## interstitial S inside the layer in free-standing monolayer WS2 (2H) under 4% biaxial tension
rev-vdW-DF2 results
remark: the same atoms are lower as another defect; not checked against measurements
charge-neutral formation energy, α-S reference: 4.41 eV
energy of formation when neutral, tungsten-rich environment: 5.58 eV
energy of formation when neutral, sulfur-rich environment: 4.41 eV